Computed values

* extra O atom at an interstitial site near the amorphous Al$_2$O$_3$/amorphous In$_3$GaZn$_2$O$_8$ interface, 0.3 Å into amorphous Al$_2$O$_3$ from interface 1, bonded to 3 Al at charge 0 and to 3 Al + 1 In at charge -2: HISS (remark: one site in one model; a metastable level in HSE06; the defect moves or rebonds away from this site; its depth differs with its charge; the same calculation in HSE06 missed its lab check) transition level above valence band of amorphous In3GaZn2O8 (0/-1) 3.06 eV, transition level above valence band of amorphous In3GaZn2O8 (-1/-2) 2.16 eV
* C on O's site with added H near the interface of amorphous HfO2 on amorphous In3GaZn2O8, 0.5 Å into the amorphous In3GaZn2O8 from interface 1: r²SCAN (remark: one site in one model; one charge is only metastable; the passivant doesn't stay bonded at the defect; includes a wider rearrangement of the stack; the same calculation in HSE06 missed its lab check) transition level above valence band of amorphous In3GaZn2O8 (+3/+2) 2.33 eV